Simulation summary

LiLa₂CuO₂Se₂ (space group P4̄m2, #115)
functional: DD-PBE0
theoretical electronic band gap: 3.16 eV